Computed values

Formula & Space group & Case & Functional & Remark & Result \\
\hline
NbN & P-6m2 & Bi migration by the vacancy mechanism, on Nb's site, paired with a vacancy of Nb & r²SCAN & not checked against measurements & solute–vacancy binding energy (positive = attractive) 0.62 eV \\
BN & F-43m & Be on B's site next to Be on B's site, charge -1, spin 1/2, about C2v symmetry, nucleus: B with 4 N at 1.55 to 1.58 Å, 3.96 Å from the atom with the most spin, mean of 2 alike & r2SCAN on HSE06 geometries & - & ¹¹B quadrupolar coupling constant C$_{Q}$ -0.32 MHz; spin-up minus spin-down electron count in the atom's Voronoi cell 0.005 electrons \\